First-principles data

r2SCAN gives interstitial O in amorphous InGaZnO4 (at a site where it rests at charge 0 as a peroxide ion, with O bonded to Ga at 1.98 Å, Zn at 2.23 Å, In at 2.25 Å, and O bonded to Ga at 1.97 Å, Zn at 2.43 Å) (remark: a learned potential made the glass; not checked against measurements, and a related check on crystals missed; a single hole may be bound too weakly; one site in one model; the holes would rather be in the valence band) a transition level below conduction band (0/-1) of 1.38 eV and a transition level above valence band (0/-1) of -0.02 eV.

r2SCAN+rVV10+SOC gives Hf on B's site in free-standing monolayer h-BN (remark: the conduction band edge is a weakly bound state; such values missed their lab check) a transition level below conduction band (+1/0) of 3.83 eV.